[HSE06] Ga₆P₂As₃Sb [Cm], (010) surface plane, 12.0 Å thick: E_surf = 0.60 J m⁻²
[vdW-DF] Ga2AlNAs2 [Cm], (010) surface, 3.7 Å film (remark: doubtful: it includes the strain energy of another functional's geometry): E_surf = 0.44 J m⁻²
[r2SCAN] TlCs₂Sb [Imm2], (100) surface plane, 11.5 Å thick: E_surf = 0.28 J m⁻²
[HSE12s] Ag8Ga [I4/mmm], (110) surface, 12.1 Å film (remark: doubtful: it includes the strain energy of another functional's geometry): E_surf = 0.87 J m⁻²
[r2SCAN] NiAl3 [Pnma], (001) surface, 9.6 Å film: E_surf = 1.40 J m⁻²
[MS-B86bl] Ag₃KTe₂ [C2/m], (110) surface plane, 13.0 Å thick (remark: doubtful: it includes the strain energy of another functional's geometry): E_surf = 0.18 J m⁻²
[r2SCAN] TiZr₂Hf₂N₅ [I4mm], (110) surface plane, 4.5 Å thick: E_surf = 1.59 J m⁻²
[r2SCAN] ScAsSe [Pnma], (001) surface plane, 18.1 Å thick: E_surf = 0.66 J m⁻²